DFT results

LAK on r2SCAN geometries gives an O atom (bonded to 2 Ga and 1 Zn at 1.86 to 2.04 Å) in a-InGaZnO₄ (cooling rate 3 K/ps) (defect-free, melt-quenched sample 5) (remark: such values missed their lab check; a learned potential made the glass) a NQCC C_Q for ¹⁷O of -4.36 MHz.
HSE06 on r2SCAN geometries gives an O atom (bonded to 2 Ga and 1 Zn; 2.94 Å from the defect) at an O vacancy (charge +2; the missing O was bonded to 2 In and 2 Ga; nearest metals Ga at 2.2 Å, In at 2.3 Å, In at 2.5 Å, Ga at 2.8 Å and Zn at 3.3 Å) in amorphous In-Ga-Zn oxide (In:Ga:Zn = 4:1:1) (remark: such values missed their lab check; a learned potential made the glass; includes a lasting rearrangement of the glass) a NQCC C_Q for ¹⁷O of 3.75 MHz.
r²SCAN gives an O atom (bonded to 3 In and 1 Zn; 2.89 Å from the defect) at interstitial H (charge +1; as a hydroxyl; nearest metals Zn at 2.5 Å, Zn at 2.7 Å, Ga at 2.8 Å, In at 2.8 Å and In at 2.9 Å) in amorphous indium gallium zinc oxide with an atomic ratio of In:Ga:Zn = 2:2:1 (remark: such values missed their lab check; a learned potential made the glass) a NQCC C_Q for ¹⁷O of 1.48 MHz and an asymmetry parameter of the nuclear quadrupole interaction of 0.65.
HSE06 on r2SCAN geometries gives an O atom (bonded to 1 Ga and 2 Zn; 3.66 Å from the defect) at an O vacancy holding one H (charge +1; as H on metal; the missing O was bonded to 1 Ga and 2 Zn; nearest metals Zn at 1.9 Å, Ga at 1.9 Å, Zn at 2.3 Å, Zn at 3.5 Å and In at 3.6 Å) in amorphous indium gallium zinc oxide with an atomic ratio of In:Ga:Zn = 1:1:4 (remark: such values missed their lab check; a learned potential made the glass) a NQCC C_Q for ¹⁷O of 4.25 MHz.
LAK on r2SCAN geometries gives an O atom (bonded to 3 In; 2.82 Å from the defect) at an O vacancy holding one H (charge +1; as H on metal; the missing O was bonded to 3 In; nearest metals In at 2.3 Å, In at 2.7 Å, In at 2.8 Å, In at 2.8 Å and In at 3.6 Å) in In₂O₃ with an amorphous structure (remark: such values missed their lab check; a learned potential made the glass) a NQCC C_Q for ¹⁷O of 4.75 MHz.
HSE06 on r2SCAN geometries predicts that an O atom (bonded to 3 In and 1 Zn; 2.57 Å from the defect) at interstitial H (charge -1; as H on metal; nearest metals In at 1.9 Å, In at 1.9 Å, In at 2.1 Å, In at 3.0 Å and In at 3.2 Å) in amorphous In-Zn-O with In:Zn = 5:1 (remark: such values missed their lab check; a learned potential made the glass; usually not the lowest form at this charge) has a NQCC C_Q for ¹⁷O of -1.88 MHz.
r²SCAN gives an O atom (bonded to 1 Ga and 3 Zn; 2.57 Å from the defect) at an O vacancy (charge 0; the missing O was bonded to 1 Ga and 2 Zn; nearest metals Ga at 1.6 Å, Zn at 1.7 Å, Zn at 2.4 Å, Zn at 2.8 Å and Zn at 2.8 Å) in amorphous Ga-Zn-O with Ga:Zn = 1:5 (remark: such values missed their lab check; a learned potential made the glass) a NQCC C_Q for ¹⁷O of 2.17 MHz and an asymmetry parameter of the nuclear quadrupole interaction of 0.05.
HSE06 on r2SCAN geometries gives an O atom (bonded to 1 In and 2 Ga; 2.94 Å from the defect) at an O vacancy holding two H (charge +2; as one H on metal and a hydroxyl; the missing O was bonded to 1 In, 1 Ga and 2 Zn; nearest metals Zn at 1.7 Å, Ga at 2.0 Å, Zn at 2.1 Å, In at 3.0 Å and Ga at 3.4 Å) in amorphous indium gallium zinc oxide with an atomic ratio of In:Ga:Zn = 3:1:2 (remark: such values missed their lab check; a learned potential made the glass; includes a lasting rearrangement of the glass) a NQCC C_Q for ¹⁷O of 5.75 MHz.